Calculated properties

At the HSE06 level, In on Sc's site in cubic Sc2O3 in Ia-3 (on the 8a site with 6 O neighbours at a mean 2.12 Å) (remark: this charge state isn't settled) shows an In–O nearest-neighbour bond length for charge +1 of 2.14 angstrom, a magnitude of the In displacement from its lattice site for defect charge +1 of 0.06 angstrom, an In–O nearest-neighbour bond length for charge 0 of 2.17 angstrom, a magnitude of the In displacement from its lattice site for defect charge 0 of 0.00 angstrom, an In–O nearest-neighbour bond length for charge -2 of 2.47 angstrom and a magnitude of the In displacement from its lattice site for defect charge -2 of 0.51 angstrom.

According to DD-RSH-CAM, In on Hf's site in HfZrO4 in P21 (an ordered alloy) has an In–O nearest-neighbour bond length for charge +1 of 2.06 angstrom, a magnitude of the In displacement from its lattice site for defect charge +1 of 0.15 angstrom, an In–O nearest-neighbour bond length for charge -1 of 2.08 angstrom and a magnitude of the In displacement from its lattice site for defect charge -1 of 0.05 angstrom.